First-principles data

β-Ga2O3 (C2/m), P-for-O substitution (PO), O site (CN = 3, 2 tetrahedral Ga neighbors), Q = +1, P off-site after relaxation, w/o free-carrier scattering, defect conc. 1E20/cm3, cell lengths b < c < a by r2SCAN + T-matrix and Boltzmann transport (remark: this method missed its lab check on dopants that give free carriers; the defect's scattering is probably a little low) -> lattice thermal conductivity along the a axis at 300 K 11.8 W/m-K, lattice contribution to the thermal conductivity along [010] at 300 K 17.7 W/m-K, phonon thermal conductivity normal to the (001) plane at 300 K 15.2 W/m-K
β-Si3N4 (P63/m), H on N's site, 2c (on the threefold axis) N site, charge +2, no free-carrier scattering, 1e20 defects/cm³ by HSE06 (partly with r2SCAN force constants) + T-matrix and Boltzmann transport (remark: the same calculation in r2SCAN missed its lab check on dopants that give free carriers; the defect's scattering is probably a little low; this method makes the pure crystal's conductivity far too high; rough, as a distortion around the defect is nearly unstable) -> in-plane (⊥ c) lattice thermal conductivity at 300 K 69.4 W/m-K, c-axis lattice thermal conductivity κL at 300 K 142 W/m-K
α-GaN, Pt-for-Ga substitution (PtGa), charge state 0, 3 unpaired spins, defect concentration 1e20 cm⁻³, isotropic average by HSE06 (partly with r2SCAN force constants) + T-matrix and Boltzmann transport (remark: the same calculation in r2SCAN missed its lab check; leaves out scattering by the defect's spin or reorientation) -> kL (T = 300 K, boundary scattering length 20 nm) 17.1 W/m-K, kL (T = 300 K, boundary scattering length 100 nm) 36.4 W/m-K, kL (T = 300 K, boundary scattering length 1000 nm) 59.9 W/m-K
cubic GaP, Cu-for-Ga substitution (CuGa), q = -2, defect density 1×10²⁰ cm⁻³, without phonon-carrier scattering by HSE06 (partly with r2SCAN force constants) + T-matrix and Boltzmann transport (remark: the same calculation in r2SCAN missed its lab check on dopants that give free carriers; the defect's scattering is probably a little low; the change in the bonds probably reaches beyond the atoms calculated) -> lattice thermal conductivity at 300 K with defect scattering from force-constant changes only 77.1 W/m-K
2H-AlN, Be-for-Al substitution (BeAl), charge state -1, free-carrier scattering neglected, defect concentration 1 × 10²⁰ cm⁻³, directionally averaged by PBEsol (partly with r2SCAN force constants) + T-matrix and Boltzmann transport (remark: the same calculation in r2SCAN missed its lab check on dopants that give free carriers; the defect's scattering is probably a little low) -> kL (T = 300 K, boundary scattering length 20 nm) 30.9 W/m-K, kL (T = 300 K, boundary scattering length 100 nm) 75.3 W/m-K, kL (T = 300 K, boundary scattering length 1000 nm) 154 W/m-K
bixbyite In2O3 (Ia-3), Ni on In's site, S6-symmetric In site, charge +1, no free-carrier scattering, 1e20 defects/cm³ by r2SCAN + T-matrix and Boltzmann transport (remark: this method missed its lab check on dopants that give free carriers; the defect's scattering is probably a little low; the change in the bonds probably reaches beyond the atoms calculated) -> lattice thermal conductivity at 300 K with defect scattering from force-constant changes only 12.6 W/m-K
zinc-blende InP, C-for-P substitution (CP), q = -1, defect density 1×10²⁰ cm⁻³, without phonon-carrier scattering by HSE06 (partly with r2SCAN force constants) + T-matrix and Boltzmann transport (remark: the same calculation in r2SCAN missed its lab check on dopants that give free carriers; the defect's scattering is probably a little low) -> kL (T = 300 K, boundary scattering length 20 nm) 4.20 W/m-K, kL (T = 300 K, boundary scattering length 100 nm) 10.5 W/m-K, kL (T = 300 K, boundary scattering length 1000 nm) 25.5 W/m-K
alpha-Al2O3, C-for-Al substitution (CAl), uncharged, 1 unpaired e⁻, carbon in a relaxed off-site position, directional average by PBEsol (partly with r2SCAN force constants) + T-matrix and Boltzmann transport (remark: the same calculation in r2SCAN missed its lab check; leaves out scattering by the defect's spin or reorientation) -> 300 K lattice thermal conductivity at a defect density of 1E17 cm-3 36.5 W/m-K, kL (300 K, defect conc. 1e18 cm⁻³) 36.4 W/m-K, kL (300 K, defect conc. 1e19 cm⁻³) 35.7 W/m-K, lattice thermal conductivity at 300 K for a defect concentration of 1 × 10²⁰ cm⁻³ 30.7 W/m-K, κL at 300 K with 1 × 10²¹ defects/cm³ 18.8 W/m-K
diamond-cubic Ge, Be at a substitutional site (BeGe), q = -2, defect density 1×10²⁰ cm⁻³, without phonon-carrier scattering by PBEsol (partly with r2SCAN force constants) + T-matrix and Boltzmann transport (remark: the same calculation in r2SCAN missed its lab check on dopants that give free carriers; from a small supercell, whose images affect the defect strongly; the host's gap nearly or wholly closes in this functional) -> lattice thermal conductivity κL at 300 K in the mass-only approximation for defect scattering 43.7 W/m-K, lattice thermal conductivity at 300 K with defect scattering from force-constant changes only 43.9 W/m-K
C (Fd-3m), Ca on C's site, charge -1, 1 unpaired electron, no free-carrier scattering by HSE06 (partly with r2SCAN force constants) + T-matrix and Boltzmann transport (remark: the same calculation in r2SCAN missed its lab check on dopants that give free carriers; leaves out scattering by the defect's spin or reorientation; rough, as it's largely extrapolated to long waves; from a small supercell, whose images affect the defect strongly) -> κL at 300 K with 1 × 10²¹ defects/cm³ 139 W/m-K
zinc-blende AlAs (F-43m), P on Al's site, charge +2, no free-carrier scattering by HSE06 (partly with r2SCAN force constants) + T-matrix and Boltzmann transport (remark: the same calculation in r2SCAN missed its lab check on dopants that give free carriers; the defect's scattering is probably a little low) -> 300 K lattice thermal conductivity at a defect density of 1E17 cm-3 100 W/m-K, kL (300 K, defect conc. 1e18 cm⁻³) 99.0 W/m-K, kL (300 K, defect conc. 1e19 cm⁻³) 91.0 W/m-K, lattice thermal conductivity at 300 K for a defect concentration of 1 × 10²⁰ cm⁻³ 59.4 W/m-K, κL at 300 K with 1 × 10²¹ defects/cm³ 26.2 W/m-K
c-Si, Cr at a substitutional site (CrSi), 1×10^20 uncharged defects per cm³, each with 2 unpaired electrons by PBEsol (partly with r2SCAN force constants) + T-matrix and Boltzmann transport (remark: the same calculation in r2SCAN missed its lab check; leaves out scattering by the defect's spin or reorientation; from a small supercell, whose images affect the defect strongly) -> lattice thermal conductivity κL at 300 K in the mass-only approximation for defect scattering 107 W/m-K, lattice thermal conductivity at 300 K with defect scattering from force-constant changes only 76.3 W/m-K